Task: estimate the mBJ result for TiMg$_6$O$_8$ (space group No. 225).
Answer: calculated minimum direct band gap 4.927 eV

Task: estimate the rev-vdW-DF2 result for TiRu2RhAl2 (space group P2/m).
Answer: DOS within ~0.4 eV of E$_F$ 0.456 states/eV per atom